Q: What does r2SCAN+U give for NiScO<sub>2</sub> in R-3m?
A: The formation energy from the elements is -2.48 eV per atom.

Q: What does DFT-r2SCAN give for a (211)-oriented surface of Co<sub>3</sub>Si<sub>5</sub> in I4/m?
A: The electron work function is 4.86 eV.

Q: What does DFT-r2SCAN give for Sr<sub>2</sub>RhSe<sub>3</sub>F in P4/mmm?
A: The volume is 26.7 Å³ per atom.

Q: What does DFT-r2SCAN give for Cu2GeO5 in P21/m?
A: The volume is 12.1 Å³ per atom.